Computed values

r²SCAN predicts that γ-zinc phosphate (temperature: 200) has a κ$_{L}$ along c at 200 K (r2SCAN-BTE) of 2.29 W/(m K). r²SCAN gives Cs$_{2}$K$_{4}$Pd$_{3}$C$_{6}$ in C222$_{1}$, orthorhombic (temperature: 200) a κ$_{L}$ along c at 200 K (r2SCAN-BTE) of 0.55 W/(m K).